DFT results

| compound | symmetry | system | method | remark | result |
|---|---|---|---|---|---|
| HfTiC2 | P4/mmm | (110) surface, 6.7 Å film | GGA-PBE | - | WF 4.08 eV |
| In4P3N | P-43m | neutral P-on-In antisite, 32-atom supercell, referenced to the pure elements | GGA-PBEsol | doubtful: it includes the strain energy of another functional's geometry | formation enthalpy 1.27 eV |
| Sn3GeO8 | Immm | neutral missing Sn atom (site 2 of 2), 24 atoms/cell | GGA-PBEsol | - | net spin magnetic moment per cell 3.994 Bohr magnetons; largest atomic spin magnetic moment 0.517 Bohr magnetons |
| aluminium tantalate(001) slab | C2/m | 12.4 Å slab | PBE0@PBE | - | ionisation energy 8.53 eV |
| Pd4Ni2Sn3 | Amm2 | - | GGA-PBEsol | - | heat of formation -0.40 eV atom⁻¹ |
| In4Ga3As7 | P1 | neutral Ga-on-As antisite (next to 1 Ga and 3 In), 28 atoms/cell | GGA-PBEsol | - | average outward displacement of the defect's nearest neighbors -0.028 Å; maximum host-atom displacement 0.137 Å |
| Co3Cu | I4/mmm | - | GGA-PBEsol | - | a-axis lattice constant 3.490 Å; length of lattice vector c 6.979 Å; density 9.389 g cm⁻³; avg. NN distance rNN 2.468 Å; smallest interatomic separation 2.468 Å |
| Pd6Bi3SbSe4 | Cm | - | PET-OMAD-S (machine-learned potential) | - | arithmetic mean of the Voigt and Reuss shear moduli 15.04 GPa; VRH Young's modulus 42.06 GPa; highest Γ-point phonon frequency of the simulation cell 235.3 cm-1; excess enthalpy over a mechanical mixture of C2/m Pd3Bi2Se2 and C2/m Pd3Sb2Se2 -6.467 meV/atom; Poisson's ratio from the Hill-averaged bulk and shear moduli 0.399; speed of sound (longitudinal, polycrystalline) 3.044 km s⁻¹ |
| SrCaPCl(110) slab | P4/mmm | 6.1 Å slab | HSE | - | EA 1.99 eV |
| W3Mo3B2P2 | Amm2 | - | GGA-PBE | - | heat of formation -0.23 eV atom⁻¹ |
| MoMn | Cmmm | (010) surface, 8.5 Å film | GGA-PBEsol | - | avg. NN distance rNN 2.545 Å; film thickness (nucleus to nucleus) 6.347 Å; smallest interatomic separation 2.526 Å |
| BaSr2CdGe4Si | Cm | - | GGA-PBEsol | - | density 5.421 g cm⁻³; avg. NN distance rNN 2.779 Å; a-axis lattice constant 12.41 Å; lattice parameter b 4.327 Å; length of lattice vector c 8.942 Å; angle between the a and c axes of the conventional cell 108.4 degrees |